GGA-PBEsol gives YTi3O6 (R3) (remark: doubtful: it includes the strain energy of another functional's geometry) a formation energy referenced to the R3̄c phases of Y₂O₃ and Ti₂O₃ of 80.33 meV atom⁻¹.